Calculated properties

compound	space group	system	method	E_vac − E_F [eV]
Sc3Ni	Pnma	(031) surface, no spin	DFT (r2SCAN)	3.6
orthorhombic TaWMoAl	Pmmm, no. 47	(102) slab	DFT (r2SCAN)	4.4
SrZn2Si2	I4/mmm	(102) surface	DFT (r2SCAN)	3.4
monoclinic CaYSi2Te6	P21, no. 4	(101) slab	r²SCAN+rVV10	5.1
rhombohedral La12RuIr6	R-3, no. 148	(11-20) slab	DFT (r2SCAN)	2.8
monoclinic Ni3PdSi4	P21/m, no. 11	(016) slab, non-spin-polarized	DFT (r2SCAN)	4.7
cubic Nb3Re	Fm-3m, no. 225	(211) slab	DFT (r2SCAN)	3.8
tetragonal iron monoaluminide	P4/mmm, no. 123	(101) slab	DFT (r2SCAN)	4.7
Ti2TcFe	P4/mmm	(113) surface	DFT (r2SCAN)	3.7
tetragonal Zr3Se	P42/n, no. 86	(111) slab	DFT (r2SCAN)	3.5
Nb3Si5As	C2	(20-1) surface	r²SCAN+rVV10	4.5
tetragonal ThZrSb	P4/nmm, no. 129	(001) slab	DFT (r2SCAN)	2.5
rhombohedral PtScO2	R-3m, no. 166	(01-12) slab	DFT (r2SCAN)	4.5
Fe3GaB4	Pmmm	(013) surface	DFT (r2SCAN)	4.8
tetragonal YFe2Si2	I4/mmm, no. 139	(001) slab	DFT (r2SCAN)	2.5
ZnSbTe	Pnma	(011) surface	DFT (r2SCAN)	4.7
orthorhombic V2ZnN	Cmcm, no. 63	(011) slab	DFT (PBEsol)	4.2
NaTi5O4	P-3m1	(0001) surface	r²SCAN+rVV10	2.9
tetragonal La2ON	I41/amd, no. 141	(105) slab	r²SCAN+rVV10	2.4
CrFe2	P-3m1	(02-21) surface	DFT (r2SCAN)	4.0
Ho3Pt2	P4/mbm	(101) surface	DFT (r2SCAN)	3.1
Mg5RhPd5Bi	Pmmm	(001) surface	DFT (r2SCAN)	4.2
HfZn	Pm-3m	(310) surface	DFT (PBEsol)	4.0
trigonal Mo5Ga	P-3m1, no. 164	(11-21) slab	DFT (r2SCAN)	4.2
tetragonal ScFe2Si2	I4/mmm, no. 139	(116) slab	DFT (r2SCAN)	4.3
rhombohedral Cu4S3	R-3m, no. 166	(01-15) slab	DFT (r2SCAN)	5.5
tetragonal V2Re	I4/mmm, no. 139	(213) slab	DFT (LDA)	4.4
B2 HfCo	Pm-3m	(221) surface	DFT (r2SCAN)	3.5
triclinic MgMnO4	P-1, no. 2	(012) slab	DFT (r2SCAN)	6.7
tetragonal Ru4ZnGa2Sn	P4/mmm, no. 123	(001) slab	r²SCAN+rVV10	4.5
orthorhombic Fe2Pd7	Fmmm, no. 69	(011) slab	DFT (r2SCAN)	4.4
monoclinic CsPd2Rh2O8	C2/m, no. 12	(101) slab	DFT (r2SCAN)	4.6